Computed values

formula	case	functional	Hirshfeld charge on the Ru in the first product [e]	F-H distance (new bond in the second product) [Å]	F-H Mayer bond order (new bond in the second product)	Hirshfeld charge on the F in the second product [e]
gas-phase abstraction Ru(PhEt)(chd) + F → Ru(cyclo[C(CH2CH2)CHCHCHCHCH])(chd) + HF	PhEt: ethylbenzene, chd: 1,3-cyclohexadiene	ωB97X-D3(BJ)	0.32	0.93	0.97	-0.22